Calculated properties

clean NiAl(110), surface Ni atom (bonded to 6 Al and 4 Ni, and to C of the adsorbate; 0.1 Å below the adsorbate-free surface's top heavy atom) beside intact adsorbed COS, adsorbate coverage of 1.08 per nm²
functional: r2SCAN on r2SCAN+rVV10 geometries
remark: at best metastable, as a reacted form is lower
ground-state q_Bader(Ni): -1.25 e
final-state partial charge on Ni from Bader analysis, including the charge of the core hole: -0.57 e

one Ni atom on free-standing monolayer 1T-ZrS2 with one S vacancy in the upper face, where it lands from above
functional: r2SCAN+rVV10
Q_B(Ni): -0.22 e
Hirshfeld atomic spin moment, Ni: 0.00 μB
total magnetic moment: 0 μB
r_min(Ni–S): 2.17 Å
r_min(Ni–Zr): 2.66 Å

Ni interstitial in carbon-doped oxide (SiCOH) with CH3:Si = 2:3, charge +2 e, most stable site in each amorphous cell, cell-averaged
functional: DFT (r2SCAN)
remark: the glass is a bond-switching model
Q_B(Ni): 1.35 e
total magnetic moment: 2 μB

clean NiSi(010) slab (Miller indices referred to the Pnma cell with b shortest), surface Ni atom (bonded to H and 5 Si, and to Al of the adsorbate; 0.2 Å above the adsorbate-free surface's top heavy atom) beside intact adsorbed AlH3(NMe3), adsorbate coverage of 0.89 per nm²
functional: r2SCAN on r2SCAN+rVV10 geometries
remark: the thin slab distorts; the surface is metastable, as it has a lower form; at best metastable, as a reacted form is lower
ground-state q_Bader(Ni): -0.34 e
final-state partial charge on Ni from Bader analysis, including the charge of the core hole: 0.03 e

TiN (space group Fm-3m), Ni on Ti's site at the top of the slip by 1/2[1-10] on (110)
functional: DFT (r2SCAN)
net atomic charge of Ni from Bader analysis, site nearest the fault plane: 0.75 e
nearest-neighbor distance of Ni on the site nearest the fault plane: 1.979 Å
net atomic charge of Ni from Bader analysis, far from the fault: 1.08 e
nearest-neighbor distance of Ni far from the fault: 2.119 Å
relaxation volume at a bulk-like site far from the fault plane: -0.6 Å3

one Ni atom on free-standing graphene with a divacancy whose 4 rim atoms each carry one H, where it lands
functional: r2SCAN+rVV10
Q_B(Ni): 0.49 e
Hirshfeld atomic spin moment, Ni: 0.00 μB
total magnetic moment: 0 μB
r_min(Ni–C): 1.97 Å

isolated Ni atom on a suspended pristine 1H-WSe₂ monolayer, at its adsorption site
functional: r2SCAN+rVV10
Q_B(Ni): 0.22 e
Hirshfeld atomic spin moment, Ni: 0.00 μB
total magnetic moment: 0 μB
r_min(Ni–Se): 2.21 Å
r_min(Ni–W): 2.56 Å

Ag (space group Fm3̄m, No. 225), substitutional Ni on the Ag site at the (111) intrinsic stacking fault
functional: DFT (r2SCAN)
net atomic charge of Ni from Bader analysis, site nearest the fault plane: 0.05 e
nearest-neighbor distance of Ni on the site nearest the fault plane: 2.835 Å
net atomic charge of Ni from Bader analysis, far from the fault: 0.06 e
nearest-neighbor distance of Ni far from the fault: 2.835 Å
relaxation volume at a bulk-like site far from the fault plane: -7.1 Å3